Calculated properties

Within r2SCAN+rVV10 with HSE06 band edges, the SrTiO3(110)/Bi2O2Se(103) heterojunction is found to have a band offset VBM(film) − VBM(substrate) of -1.68 eV.
Within r2SCAN+rVV10 with HSE06 band edges, the La2Si2O7(011)/BiOF(001) heterojunction is found to have a band offset VBM(film) − VBM(substrate) of 1.50 eV.
Within r2SCAN+rVV10, Pb(001)/HfGeO4(112) is found to have an interlayer distance at the interface of 1.89 angstrom.
Within HSE06 with spin–orbit coupling, the AlAs–In0.25Al0.75As0.4375P0.5625 heterointerface on GaAs(110) is found to have a band offset CBM(second layer) − CBM(first layer) of -0.037 eV, a band offset VBM(first layer) − VBM(second layer) of 0.086 eV, a theoretical band gap Eg of the first layer of 1.969 eV and a theoretical band gap Eg of the second layer of 2.018 eV.
a Bi2Te3(0001)/WSe2(0001) stack was studied in r2SCAN+rVV10, where its W_sep equals 0.27 J/m², its shortest interatomic distance across the interface equals 3.61 angstrom and its interface dipole (ID) equals 0.02 eV.
a SrRuO3(100)/LaCrO3(100) stack was studied in r2SCAN+rVV10 (remark: this method failed a lab check: work of separation), where its W_sep equals 3.53 J/m².
a tetragonal PbTiO3(100)/TbNiSb(100) stack was studied in r2SCAN+rVV10, where its W_sep equals 1.61 J/m², its shortest interatomic distance across the interface equals 1.83 angstrom and its interface dipole (ID) equals -0.20 eV.
Zn(0001) on TaSi2(10−11) (C40 structure) was studied in r2SCAN+rVV10, where its W_sep equals 2.06 J/m², its adhesion work (no more than twice the surface energy of the metal) equals 1.15 J/m², its contact angle equals 0 ° and its interlayer distance at the interface equals 1.47 angstrom.